DFT results

wurtzite aluminum nitride, (H_i + Zr_Al) complex, charge +1, spin 1/2, about Cs symmetry, nucleus: N with 4 Al at 1.89 to 1.90 Å, 2.29 Å from the atom with the most spin by PBEsol on HSE06 geometries (remark: this charge is never the stable one) -> a_iso(¹⁴N) 7.18 MHz, axial part b of the ¹⁴N hyperfine interaction (A∥ = a_iso + 2b) 3.51 MHz, ¹⁴N nuclear quadrupole coupling constant -0.09 MHz, Voronoi atomic spin population ρ 0.067 electrons